Simulation summary

## orthorhombic HgNaO4P (Cmcm, no. 63), S_O (site 2 of 2), 1 of 16 replaced
DFT (PBEsol) results
substitution energy E_sub: 2.93 eV